{"compound": "S diffusion along the Σ3(111)[1-10] symmetric tilt GB in fcc Ir", "method": "r2SCAN meta-GGA", "remark": "this method missed its lab check; the defect probably lies lower away from the boundary", "ΔE of the S interstitial or interstitialcy vs. the most stable S configuration there [eV]": 2.40}